Simulation summary

rhombohedral In2NAs (space group R3m, #160), under biaxial strain of -1% in the (0001) plane by GGA-PBE => strain along the (0001) plane normal 0.620 %
trigonal molybdenum sulfoselenide (space group P-3m1, #164), under biaxial strain of -0.8% in the (0001) plane by r2SCAN+D3(BJ) => strain along the (0001) plane normal 0.347 %
trigonal AlInN2 (space group P3m1, #156), under biaxial strain of +0.8% in the (0001) plane by GGA-PBEsol => strain along the (0001) plane normal -0.469 %
trigonal Ti3Sr2BaO9 (space group P-3m1, #164), under biaxial strain of -0.5% in the (0001) plane by r²SCAN => strain along the (0001) plane normal 0.298 %
trigonal PtSnS4 (space group P-3m1, #164), under biaxial strain of +2% in the (0001) plane by PBE+D3(BJ) => strain along the (0001) plane normal -3.086 %
rhombohedral CdCaLi4Ge2 (space group R-3m, #166), under biaxial strain of -2% in the (0001) plane by GGA-PBE => strain along the (0001) plane normal 2.087 %
rhombohedral Ni4CaO8 (space group R-3m, #166), under biaxial strain of -1.2% in the (0001) plane by GGA-PBE => strain along the (0001) plane normal 0.815 %
hexagonal MoWSe2Te2 (space group P-6m2, #187), under biaxial strain of -2.4% in the (0001) plane by rev-vdW-DF2 => strain along the (0001) plane normal 1.195 %
TaMo3S5Se3 (space group P3m1), +3% biaxial strain in the (0001) plane by r2SCAN+D3(BJ) => strain along the (0001) plane normal -1.062 %
trigonal Mn2NCl (space group P3m1, #156), under biaxial strain of +1.2% in the (0001) plane by GGA-PBE => strain along the (0001) plane normal -0.512 %
Hf2CN (space group R-3m), -1% biaxial strain in the (0001) plane by GGA-PBEsol => strain along the (0001) plane normal 0.620 %
trigonal PtCu4Co3 (space group P3m1, #156), under biaxial strain of +1.6% in the (0001) plane by GGA-PBEsol => strain along the (0001) plane normal -1.142 %
trigonal NbSiC2 (space group P3m1, #156), under biaxial strain of +1% in the (0001) plane by r²SCAN => strain along the (0001) plane normal -0.647 %
hexagonal Ge3Si3N8 (space group P-6, #174), under biaxial strain of -1% in the (0001) plane by GGA-PBEsol => strain along the (0001) plane normal 0.452 %
rhombohedral Ca3SiGe5 (space group R3, #146), under biaxial strain of -2.4% in the (0001) plane by GGA-PBE => strain along the (0001) plane normal 2.069 %
trigonal VMoTe2Se2 (space group P3m1, #156), under biaxial strain of +1.5% in the (0001) plane by rev-vdW-DF2 => strain along the (0001) plane normal -0.905 %
2H-molybdenum(IV) telluride (space group P63/mmc, #194), under biaxial strain of -0.75% in the (0001) plane by rev-vdW-DF2 => strain along the (0001) plane normal 0.383 %
rhombohedral Ti4C3N (space group R-3m, #166), under biaxial strain of -1% in the (0001) plane by GGA-PBE => strain along the (0001) plane normal 0.504 %
hexagonal MoNbS4 (space group P-6m2, #187), under biaxial strain of +2% in the (0001) plane by PBE+D3(BJ) => strain along the (0001) plane normal -0.441 %
trigonal SnSi3C4 (space group P3m1, #156), under biaxial strain of -1.5% in the (0001) plane by GGA-PBEsol => strain along the (0001) plane normal 0.396 %
MgZnGaAl3O8 (space group R3m), +0.8% biaxial strain in the (0001) plane by GGA-PBEsol => strain along the (0001) plane normal -0.451 %
trigonal trigermanium tetranitride (space group P31c, #159), under biaxial strain of -0.8% in the (0001) plane by GGA-PBE => strain along the (0001) plane normal 0.492 %
hexagonal titanium(IV) oxide (space group P6422, #181), under biaxial strain of -2% in the (0001) plane by GGA-PBEsol => strain along the (0001) plane normal 2.606 %
trigonal In2CS (space group P3m1, #156), under biaxial strain of +1% in the (0001) plane by GGA-PBEsol => strain along the (0001) plane normal -0.480 %